α-cristobalite SiO2(101) with 4.9 single silanols per nm², C atom (in C5H14OSbSiTe; bonded to 2 H, O and C) of the adsorbed product of the step O-Sb(OEt)2* + Te(SiMe3)2 → O-Sb(OEt)(Te(SiMe3))* + SiMe3(OEt) (earlier: Sb(OEt)3 binds at O-H and loses OEt as EtOH), coverage 0.61 per nm² / r2SCAN on r2SCAN+rVV10 geometries (remark: the product may have lower forms; less sure, as electrons probably drifted into a level that the hole pulls down) / final-state Bader charge of C, including the core-hole charge -0.58 e / extra electrons in the adsorbate's Bader volumes with the core hole relative to the ground state (overestimate of charge transfer) 0.09
hydroxylated rutile SnO2(110) (OH_t 4.7 nm⁻², OH_br 4.7 nm⁻²), C atom (in C2H5Zn; bonded to 3 H and C) of the adsorbed product of the step O-H* + ZnEt2 → O-ZnEt* + C2H6, adsorption density 0.78 nm⁻² / r2SCAN on r2SCAN+rVV10 geometries (remark: the product may have lower forms) / Bader charge on C in the ground state 0.05 e / final-state Bader charge of C, including the core-hole charge -1.07 e / extra electrons in the adsorbate's Bader volumes with the core hole relative to the ground state (overestimate of charge transfer) 0.12
bare m-HfO2(001) surface, C atom (bonded to H, 2 C and Co; one of 5 alike) of intact adsorbed CoCp(CO)2, adsorption density 0.95 nm⁻² / r2SCAN on r2SCAN+rVV10 geometries (remark: the surface is metastable, as it has a lower form; a bond of the surface opens) / Bader charge on C in the ground state -0.20 e / initial-state C 1s CLS range over like atoms (max − min) 0.27 eV